crystal	theory	interface energy [J/m²]
BeTe(001) covered by YSi	r²SCAN	-0.103
GaSb(110) covered by TiSi	r²SCAN	1.04
Ge(110) covered by Li	r²SCAN	-1.75
ZnS(001) covered by TaGe2	r²SCAN	1.10